Calculated properties

r2SCAN+rVV10 gives Al3Ir4Fe (space group P4/mmm, tetragonal) a net magnetic moment μ of 0.6 μB per atom.
MACE-MPA-0 (machine-learned potential) gives MoMg3O6 (space group R3, rhombohedral) a shear modulus (VRH average) of 67.61 GPa, a Hill-averaged Young's modulus of 173.9 GPa, an elastic stiffness constant C11 of 250.8 GPa, an elastic stiffness constant C12 of 106.5 GPa, an elastic stiffness constant C13 of 73.77 GPa and an elastic stiffness constant C33 of 217.3 GPa.